Formula & Space group & Case & Method & Remark & Result \\
\hline
a free-standing (001) film of 6 cation layers cut from monoclinic (P21/c) ZrO2 & - & 2×1 cell, bare, doped with 1 Hf for Zr per 54 Å² cell, dopants in the outermost cation layer & one-shot HSE06 on r2SCAN+rVV10 orbitals and geometries & not checked against measurements; the k-mesh can miss a band edge & ionisation energy (face near the dopants) 8.89 eV; ionisation energy (far face) 8.85 eV; electron affinity (face near the dopants) 3.40 eV; electron affinity (far face) 3.36 eV; calculated band gap (counting any surface states) 5.49 eV \\
a-GaZnO (Ga:Zn = 1:1) & - & O atom (bonded to 1 Ga and 2 Zn at 1.81 to 1.98 Å) (the lower in coupling of 2 such), quenched, defect-free, sample ID 5 & r2SCAN with semicore states & such values missed their lab check; a learned potential made the glass & quadrupole coupling C_Q of ¹⁷O 4.70 MHz \\
hexagonal VSi2 & P6222, hexagonal & unsupported Ø 0.82 nm nanowire with [0001] axial orientation, made, 27-atom V9Si18 repeat unit & r²SCAN & - & share of the bulk's bonds lost in the ideal cut (bonds of up to 2.99 Å) 30 %; share of undercoordinated atoms in the ideal cut 81 % \\
W in place of Ti at the coincidence-lattice heterointerface of C54 TiSi2(001) and body-centred cubic Ta(110) & - & solute areal density 1/(1.18 nm²), lattice-matched with 6:15 surface cells at a relative rotation of 10.7°, Ta lattice strained 1.6% and 0.2%, lattice parameters ordered a < b < c & r²SCAN & not checked against measurements; an idealized interface, with no sites tried inside the Ta; the conductor would break within itself first & free-surface segregation energy from a substitutional site in bulk TiSi2 (negative if bound) (solute on the TiSi2 fracture surface) 0.05 eV \\
initially clean TiN(100) surface with Cl added to a coverage of 8.4 × 10¹⁴ cm⁻² & - & recoil ejection of TiCl from the surface, 0.71 nm² cell, 0 K, one simulation of a 10.87 eV kick along the outward normal to the whole TiCl unit, which is anchored by 5 Ti-N bonds and whose Ti sits 2.21 Å below the top atom & r2SCAN molecular dynamics & - & rise of the TiCl (at 224.99 fs) 6.53 Å \\
wet-etch step in which H2O2 cleaves the Sc-N bond of ScF2(H2O)-NHSc(OH)2(H2O), a cluster representing ScN, in water without breaking its own O-O bond & - & +3 explicit H₂O, c(etchant) = 1 mol/L, metal first coordinates the entering group, alternative to the most favorable path found & ωB97M-V/SMD//B3LYP-D4 & this method missed its lab check; the metal has fewer neighbors than in many solids, so may react far more easily than its film; the metal may hold too few waters; ωB97M-V's barriers on metals are below measured ones; forms with a further bridge, which can be much lower, were left out & Gibbs energy barrier at 25 °C (largest rise from the reactants or any minimum reached first) 58.7 kJ/mol \\
near-interface dangling-bond defect on a Si atom bonded to three C atoms, in SiO2 on the polar (0001)/(000-1) surfaces of 4H-SiC & - & 0.8 Å into the 4H-SiC from interface 1, the Si face, (0001), of 4H-SiC against SiO2, total charge 0, reaction: among the atoms of Si-H + H2S, a step that breaks Si-H and S-H and forms Si-H, Si-S and O-H & HISS & one path at one site in one model; a more direct path may be much lower; not checked against measurements & forward barrier 1.66 eV; reverse barrier 0.62 eV \\
α-cristobalite SiO2(101) with 4.9 Q3 silanols (single Si-OH) per nm² & - & reaction O-Co(acac)2* + H2O → O-Co(OH)(acac)* + Hacac (co-reactant's ligand exchange; following O-H* + Co(acac)3 → O-Co(acac)2* + Hacac; the grafted Co is bonded to one O and one OH of the surface), lateral cell area of 1.63 nm² & RPBE//r2SCAN+rVV10 & not checked against measurements; a structure isn't fully relaxed; its electronic state is in doubt & reaction energy (from the separated reactants to the separated products) 0.93 eV; desorption energy of the gaseous product 0.32 eV \\
bare (100) surface of ZrN & - & ordered monolayer of the thiol C6H6S (R-SH → RS* + ½ H2, R = phenyl), molecules packed at 4.77 per nm², 2 to a cell & rev-vdW-DF2 & not checked against measurements & reaction energy per molecule (from the uncoated surface and the gas, negative if favourable) -2.03 eV; reaction energy per area (from the uncoated surface and the gas, negative if favourable) -9.7 eV/nm²; work function of the uncoated surface 2.75 eV \\
the reaction HCOOH* → HCOO* + H* on Ir(211) precovered with 1.6 acac per nm² & - & 1.82 nm² cell, acac: acetylacetonate & harmonic transition-state theory on optB88-vdW//rev-vdW-DF2 & the same calculation in rev-vdW-DF2 missed its lab check on clean surfaces' barriers; the layer rearranges into a lower form than its reference; the layer has a lower arrangement that the search missed; counts from the reactant's rearranged layer; the top may be too high, as its layer is in a higher form than the reactant's; the search may have missed a lower arrangement of the layer & log10 of the forward rate constant in s⁻¹ (200 °C) 11.3; log10 of the forward rate constant in s⁻¹ (300 °C) 11.6; log10 of the forward rate constant in s⁻¹ (400 °C) 11.8; log10 of the backward rate constant in s⁻¹ (300 °C, per site at unit coverages) 0.6 \\
α-Al2O3 & - & carbon on the aluminum site, net spin moment: 2 μB for charge +3, 1 μB for charge +2 & HISS & such values missed their lab check & emission width at 0 K (electron capture at charge +3) 0.79 eV \\
reaction Si2Cl6* → 2 SiCl3* on Ni-terminated δ-Ni2Si(100) (axes b < a < c) precovered with 3.8 CO per nm² & - & lateral cell area: 1.05 nm² & harmonic transition-state theory on RPBE//rev-vdW-DF2 & the layer rearranges into a higher form than its reference, and a lower one may exist; DFT didn't follow the whole path; may be too fast, as any rise to the separated fragments isn't counted; the reactant is unbound in this method, so this means little & log10 of the forward rate constant in s⁻¹ (200 °C) -15.2; log10 of the forward rate constant in s⁻¹ (300 °C) -10.4; log10 of the forward rate constant in s⁻¹ (400 °C) -7.0 \\
a shorted capacitor of wurtzite AlN (0001) between WSi2(110) electrodes & - & 8 cation planes thick, tetragonal WSi2 strained to fit the film, abrupt single-domain model, polarized from bottom to top, with one N moved from the film's outermost layer into the electrode at the top interface, one per 75 Å², neutral cell, planes counted from the interface that the polarization points away from & r2SCAN+rVV10 & not checked against measurements; an electrode reconstructed & out-of-plane polar cation-anion offset in cation plane 7 0.59 Å; out-of-plane polar cation-anion offset in cation plane 8 0.64 Å \\
a single Mo adatom on Al(111) with Mn in a quarter of its top layer & - & - & r2SCAN+rVV10 & not checked against measurements; the adatom is metastable, as it's lower once it enters or rearranges the surface; the adatom is partly embedded, or the surface buckles under it; the added element's arrangement is assumed & barrier for exchange with a surface atom 0.393 eV \\
interstitial H near the β-Ga2O3(-201)/a-SiO2 interface & - & distance to interface 2 = 1.6 Å, in a-SiO2, CN(O) = 1 at q = +1, CN(Ga) = 1 at q = -1 & HISS & one site in one model; a metastable level in HSE06; the H stays a proton, with its electrons on the stack's own atoms; the same calculation in HSE06 missed its lab check & transition level above valence band of β-Ga2O3 (0/-1) 2.59 eV \\
a-InGaZnO (In:Ga:Zn = 4:2:3) & - & Zn atom (bonded to 5 O; 2.59 Å from the defect) at an O vacancy with one H 3.5 Å away (charge -1; as H on metal; the missing O was bonded to 3 In and 1 Zn; the metals nearest to the vacant site are In at 1.9 Å, In at 2.2 Å, In at 2.2 Å, In at 2.4 Å and Zn at 2.9 Å) & r²SCAN & such values missed their lab check; a learned potential made the glass; it may ionize in a larger cell; metals trap two of the electrons, and in HSE06 such forms are almost never as stable as charge +1 & quadrupole coupling C_Q of ⁶⁷Zn 14.1 MHz; field-gradient asymmetry η 0.68 \\
hydrogenated amorphous carbon (a-C:H) with 36% H (modelled as C96H54) & - & reaction C=C + NH3 → C(NH2)-CH of one molecule with one C=C bond, mean over 3 typical bonds & PBE0-D3(BJ) on r2SCAN+rVV10 geometries & the same calculation in r2SCAN+rVV10 missed its lab check on reaction energies; the glass is a bond-switching model & reaction energy (from the free gas and the empty glass, negative if favourable) 1.00 eV \\
4H-SiC & - & complex of fluorine on the carbon site and antisite carbon on the silicon sublattice, Si on h and C on k, m = 0 μB at charge +3, m = 1 μB at charge +2, q = +3 in a metastable configuration & HISS & such values missed their lab check & relaxation energy (charge +3, from the geometry of charge +2) 0.43 eV; Huang Rhys factor (charge +3, from the geometry of charge +2) 4.8; effective phonon energy (charge +3, along the +3/+2 configuration coordinate) 82 meV; relaxation energy (charge +2, from the geometry of charge +3) 0.40 eV; Huang Rhys factor (charge +2, from the geometry of charge +3) 4.7; effective phonon energy (charge +2, along the +3/+2 configuration coordinate) 80 meV \\
Si2H6* + I* → SiH3SiH2* + HI* step on Si-terminated NbSi2(10-12) bearing an I precoverage of 5.2 atoms per nm² & - & lateral cell area: 1.53 nm² & optB88-vdW//rev-vdW-DF2 & the same calculation in rev-vdW-DF2 missed its lab check on clean surfaces' barriers; the surface itself rearranges; an adsorbed state may be short-lived; the barrier may be too high, as the path starts above the reactants' lowest state; the layer rearranges into a higher form than its reference, and a lower one may exist & activation barrier from the separately adsorbed reactants 3.48 eV \\
monoclinic Ga2O3 & - & complex of interstitial hydrogen and carbon on the oxygen site, O site, CN = 3 (Ga), d_avg = 1.91 Å, M = 1 μB (q = +2), 0 μB (q = +1), metastable at q = +1 & HSE & it has rearranged away from the named sites; one charge is never the lowest (negative U); such barriers missed their lab check, and real ones can be far lower & classical capture barrier from the configuration-coordinate curves (electron capture at charge +2) 0.02 eV; Marcus capture barrier (electron capture at charge +2) 0.04 eV \\
AlH(CH3O)(ads) → Al(CH3O)(ads) + H(ads) on Al-terminated D023-ZrAl3(110) & - & - & rev-vdW-DF2 & - & Al-H distance in the transition state (breaking bond) 2.63 Å; magnitude of the transition state's imaginary frequency (rigid slab) 133 cm-1; net Bader charge on the adsorbate in the transition state -1.20 e; zero-point correction to the forward barrier -0.04 eV \\
the reactant complex of the gas-phase protolysis Rh(hfac)(CO)2 + N2H4 → Rh(NH2NH)(CO)2 + Hhfac & - & singlet; Hhfac: hexafluoroacetylacetone (enol), hfac: hexafluoroacetylacetonate & ωB97X-D3(BJ) & - & Rh-O distance (bond that the reaction breaks) 2.08 Å; Rh-O Mayer bond order (bond that the reaction breaks) 0.40; H-N distance (bond that the reaction breaks) 1.02 Å; H-N Mayer bond order (bond that the reaction breaks) 0.99; Rh-N distance (bond that the reaction forms) 2.12 Å; Rh-N Mayer bond order (bond that the reaction forms) 0.48 \\
gaseous NFBr & - & name: bromofluoronitrogen & G0W0@ωB97X-D3(BJ)//ωB97X-D3(BJ) & not checked against measurements & binding energy of occupied level 1 (counted from the highest, with levels of like energy grouped) 10.8 eV; binding energy of occupied level 2 (counted from the highest, with levels of like energy grouped) 11.7 eV; binding energy of occupied level 3 (counted from the highest, with levels of like energy grouped) 11.9 eV; binding energy of occupied level 4 (counted from the highest, with levels of like energy grouped) 12.2 eV; binding energy of occupied level 5 (counted from the highest, with levels of like energy grouped) 12.6 eV; binding energy of occupied level 6 (counted from the highest, with levels of like energy grouped) 13.0 eV \\
Si vacancy with added 2 H near the interface of pseudomorphic Si0.5Ge0.5 on Si(001) & - & 3.4 Å from interface 1 on the Si side & r²SCAN & one site in one model; one charge is only metastable; the same calculation in HSE06 missed its lab check & transition level above valence band of Si0.5Ge0.5 (-1/-2) 0.53 eV \\
β-Si3N4(0001) with 6.0 NH2/nm² and 6.0 NH/nm² & - & band of the symmetric N-H stretch of NH2 bonded to Hf (the lower in wavenumber of 2 such; one mode per cell) at the reacting site after the step N-H* + N-Hf(NH2)3* → (N)2Hf(NH2)2* + NH3 (earlier: HfCl4 binds at N-H and loses Cl as HCl, then NH3 replaces the grafted group's Cl with NH2, releasing HCl (three times)), A_cell = 1.5 nm² & GGA-PBEsol & not checked against measurements; the product may have lower forms & infrared intensity (per cell, field normal to the surface) 0.4 km/mol \\
reaction SiF* → F* + Si* on Si-terminated tetragonal WSi2(112) precovered with 4.8 Cl per nm² & - & lateral cell area: 1.24 nm² & optB88-vdW//rev-vdW-DF2 & the same calculation in rev-vdW-DF2 missed its lab check on clean surfaces' barriers & activation barrier from the adsorbed reactant 1.39 eV; energy of the transition state less that on the clean surface, both relative to the gas 0.59 eV \\
an N vacancy with added 2 H near the interface of Si3N4 on the polar faces of GaN & - & 1.4 Å into the GaN from interface 1, the Ga face, (0001), of GaN against Si3N4 & HSE & one site in one model; its depth differs with its charge & net spin moment (charge state 0) 1 μB; largest Hirshfeld spin of one atom, on Ga (charge state 0) 0.19 μB \\
clean (111) surface of Cu2O & - & Cl atom (in Cl2HSi; bonded to Si) of reacted SiHCl3 (split into Cl2HSi (on Cu and O) and Cl (on Cu)), adsorbed at a surface density of 0.81 × 10¹⁴ per cm² & r2SCAN ΔSCF on r2SCAN+rVV10 geometries & not checked against measurements; another termination may be more stable; the surface is metastable, as it has a lower form; includes a rearrangement of the slab; other products may be lower; less sure, as electrons probably drifted into a level that the hole pulls down & core-level Cl 2p3/2 binding-energy shift (relative to Cl bonded to Si in gaseous SiHCl3) -0.98 eV; final-state (screening) part of the Cl 2p3/2 shift (relative to Cl bonded to Si in gaseous SiHCl3) -1.46 eV \\
NiSi(010) surface step SiHCH3(ad) → SiCH3(ad) + H(ad) (Ni/Si-terminated, cell edges b < a < c) & - & - & harmonic transition-state theory on optB88-vdW//rev-vdW-DF2 & the same calculation in rev-vdW-DF2 missed its lab check on barriers; no saddle was found on the path & log10 of the forward rate constant in s⁻¹ (200 °C) 11.8; log10 of the forward rate constant in s⁻¹ (300 °C) 12.1; log10 of the forward rate constant in s⁻¹ (400 °C) 12.4; log10 of the backward rate constant in s⁻¹ (300 °C, per site at unit coverages) 10.1 \\
clean (110) surface of InAs & - & surface In atom (bonded to 3 As, and to Cl of the adsorbate; 0.3 Å below the adsorbate-free surface's top heavy atom) beside the adsorbed product of the step MoO2Cl2 → MoO2Cl* + Cl*, adsorbed at a surface density of 0.64 × 10¹⁴ per cm² & PBEsol ΔSCF on r2SCAN+rVV10 geometries & its lab check passed, but had no case like this; the product may have lower forms & core-level In 3d5/2 binding-energy shift (relative to the substrate's own line) 0.16 eV \\
formation of MoI3* and I* from MoI4* on the Mo/N-terminated β-Mo2N(001) slab & - & - & optB88-vdW//rev-vdW-DF2 & the same calculation in rev-vdW-DF2 missed its lab check; the program warned about an electronic state; it probably has a faster way to split; no saddle, as the path falls straight to the products; a reactant or product has no intact minimum; further bonds break past the saddle & energy of the proposed path's top relative to the gas-phase reactant -6.38 eV \\
Cl on N's site in a stack of amorphous HfO2 and amorphous SiO2 between TiN(001) electrodes with 1.7 more O per nm² & - & in the electrode's outer plane at interface 1 (with the amorphous HfO2), at a site bonded to 5 Ti, 8.6×10¹³ per cm² & HSE & one site in one model; only its sign was checked against measurements & shift of the electron barrier (positive if the effective work function rises) -0.11 eV \\